DFT results

Q: What does r²SCAN+rVV10 with HSE06 band edges give for F-43m ZnS(111)B on P-3m1 ZrS2(0001), fit 2?
A: The valence band offset (ZnS relative to ZrS2) is 0.807 eV and the conduction band offset (ZnS relative to ZrS2) is 2.54 eV.

Task: estimate the r²SCAN+rVV10 with HSE06 band edges result for an In2Se3-oct/MoO3 heterobilayer (remark: unreliable, as it has next to no gap; this method failed a lab check: barrier for holes).
Answer: valence band offset (MoO3 relative to In2Se3-oct) -2.54 eV

Task: estimate the r²SCAN+rVV10 result for a film of rhombohedral Al2O3(0001) on tetragonal AlInP2(100) [zincblende (110)].
Answer: separation work 1.25 J/m^2, shortest interatomic distance across the interface 1.70 Å and interfacial dipole shift -1.31 eV

Q: What does r²SCAN+rVV10 give for a film of tetragonal Ga2AsP(100) [zincblende (110)] on tetragonal MnF2(110)?
A: The separation work is 0.418 J/m^2, the shortest interatomic distance across the interface is 1.79 Å and the interfacial dipole shift is -0.0659 eV.

Task: estimate the PBEsol result for the Ti-Re-Co-Be compound Ti2ReCo2Be (#123).
Answer: net magnetic moment μ 0.00 μB/atom

Q: What does r²SCAN+rVV10 with HSE06 band edges give for tetragonal BaSrTi2O6(100) [perovskite (110)] with an orthorhombic perovskite NaMgF3(001) overlayer?
A: The valence band offset (NaMgF3 relative to BaSrTi2O6) is -3.16 eV and the conduction band offset (NaMgF3 relative to BaSrTi2O6) is 3.15 eV.

Q: What does r²SCAN+rVV10 give for a film of cubic AgCl(100) on cubic NaCl(100)?
A: The separation work is 0.634 J/m^2, the shortest interatomic distance across the interface is 2.75 Å and the interfacial dipole shift is 0.655 eV.

Q: What does r²SCAN+rVV10 with HSE06 band edges give for cubic C(110) with a D8m W5Si3(110) overlayer (remark: this method failed a lab check: a barrier's change between two metals on one substrate)?
A: The Schottky barrier Φ_n is 4.29 eV and the Schottky barrier Φ_p is 1.01 eV.